Simulation summary

formula  space group  case  theory  remark  result
monoclinic HfO2  -  complex of F incorporated on the O sublattice and La incorporated on the Hf sublattice  HSE06  the host may rearrange around F_O–La_Hf(+2); shallow levels aren't counted  highest stable charge state q_max 2 e
wurtzite GaN  -  complex of Mn incorporated on the Ga sublattice and a N vacancy  HSE06  shallow levels aren't counted  highest stable charge state q_max 3 e; lowest stable charge state q_min -1 e
4H-SiC  P63mc, No. 186  complex of B incorporated on the C sublattice and Ga incorporated on the Si sublattice  HSE06  shallow levels aren't counted  highest stable charge state q_max 0 e; lowest stable charge state q_min -2 e
diamond cubic Si  Fd-3m  Te on Si's site  HSE06  shallow levels aren't counted  highest stable charge state q_max 2 e; lowest stable charge state q_min 0 e